With r²SCAN with a full core hole, we obtain for an O atom (of a hydroxyl; neighbours Zn at 1.99 Å (which has 4 O), Zn at 2.03 Å (4 O), Zn at 2.12 Å (6 O); H at 0.986 Å; 0.99 Å from the defect) at interstitial H (charge +1; as a hydroxyl; nearest metals Zn at 2.3 Å, Zn at 2.4 Å, In at 2.5 Å, Zn at 2.5 Å and Zn at 2.6 Å) in amorphous In-Zn mixed oxide with a molar In-to-Zn ratio of 1:2 (broadening = 1 eV, energy calibrated to expt. ZnO peak) (remark: not checked against measurements; a learned potential made the glass) an O K-edge XAS cross section at the maximum of the sole peak of 1.45 Mb.
With r²SCAN with a full core hole, we obtain for an O atom (neighbours Ga at 1.87 Å (which has 5 O), Zn at 2.02 Å (4 O), Ga at 2.10 Å (5 O), In at 2.25 Å (5 O)) in amorphous In-Ga-Zn oxide (In:Ga:Zn = 1:1:4) (defect-free, quenched sample 6, 1 eV broadening, energy scale calibrated to ZnO's measured peak) (remark: not checked against measurements; a learned potential made the glass) a σ_peak (O K-edge absorption, 1st of 2 peaks) of 0.86 Mb and a σ_peak (O K-edge, 2nd of 2 peaks) of 0.96 Mb.
Calculations on an O atom (neighbours Zn at 1.97 Å (which has 4 O), In at 2.10 Å (6 O), In at 2.27 Å (5 O), In at 2.45 Å (6 O)) in non-crystalline InGaZnO₄ formed by cooling at 3 kelvin per picosecond (sample 8, generated by quenching, no defect introduced, smeared by 1 eV, energy axis anchored to the peak position measured for ZnO) with r²SCAN with half a core hole (remark: not checked against measurements; a learned potential made the glass) yield a σ_peak (O K-edge absorption, 1st of 2 peaks) of 0.96 Mb and a σ_peak (O K-edge, 2nd of 2 peaks) of 0.99 Mb.
Calculations on an O atom (neighbours Ga at 1.88 Å (which has 4 O), Zn at 1.93 Å (4 O), Ga at 1.96 Å (5 O)) in amorphous Ga-Zn mixed oxide with a molar Ga-to-Zn ratio of 1:1 (sample 1, generated by quenching, no defect introduced, smeared by 1 eV, energy axis anchored to the peak position measured for ZnO) with r²SCAN with a full core hole (remark: not checked against measurements; a learned potential made the glass) yield a σ_peak (O K-edge absorption, 1st of 4 peaks) of 1.26 Mb, a σ_peak (O K-edge, 2nd of 4 peaks) of 1.02 Mb, an O K-edge absorption cross section at the 3rd of 4 peaks of 0.52 Mb and a σ_abs at the 4th of 4 O K-edge maxima of 0.46 Mb.
With r²SCAN with a full core hole, we obtain for the mean spectrum of 8 random O atoms in amorphous Ga-Zn oxide (Ga:Zn = 1:2) (defect-free, quenched sample 1, 1 eV broadening, energy scale calibrated to ZnO's measured peak) (remark: not checked against measurements; a learned potential made the glass) an O K-edge XAS cross section at the maximum of the sole peak of 1.07 Mb.
Calculations on an O atom (neighbours In at 2.02 Å (which has 4 O), In at 2.08 Å (6 O), In at 2.18 Å (6 O)) in a-In–Ga–Zn–O with cation ratio In:Ga:Zn = 2:3:1 (sample 4, generated by quenching, no defect introduced, smeared by 1 eV, energy axis anchored to the peak position measured for ZnO) with r²SCAN with a full core hole (remark: not checked against measurements; a learned potential made the glass) yield a σ_peak (O K-edge absorption, 1st of 4 peaks) of 1.04 Mb, a σ_peak (O K-edge, 2nd of 4 peaks) of 0.74 Mb, an O K-edge absorption cross section at the 3rd of 4 peaks of 0.51 Mb and a σ_abs at the 4th of 4 O K-edge maxima of 0.48 Mb.
With r²SCAN with half a core hole, we obtain for an O atom (neighbours Zn at 1.93 Å (which has 4 O), Zn at 1.94 Å (4 O), Zn at 2.01 Å (5 O), Zn at 2.18 Å (5 O)) in amorphous In-Zn mixed oxide with a molar In-to-Zn ratio of 1:5 (sample 2, generated by quenching, no defect introduced, smeared by 1 eV, energy axis anchored to the peak position measured for ZnO) (remark: not checked against measurements; a learned potential made the glass) a σ_peak (O K-edge absorption, 1st of 4 peaks) of 1.27 Mb, a σ_peak (O K-edge, 2nd of 4 peaks) of 0.82 Mb, an O K-edge absorption cross section at the 3rd of 4 peaks of 0.54 Mb and a σ_abs at the 4th of 4 O K-edge maxima of 0.46 Mb.
Calculations on an O atom (neighbours In at 2.10 Å (which has 6 O), In at 2.18 Å (6 O), In at 2.19 Å (5 O), In at 2.64 Å (6 O)) in a-In–Ga–Zn–O with cation ratio In:Ga:Zn = 3:2:1 (sample 8, generated by quenching, no defect introduced, smeared by 1 eV, energy axis anchored to the peak position measured for ZnO) with r²SCAN with a full core hole (remark: not checked against measurements; a learned potential made the glass) yield a σ_peak (O K-edge absorption, 1st of 2 peaks) of 1.09 Mb and a σ_peak (O K-edge, 2nd of 2 peaks) of 0.68 Mb.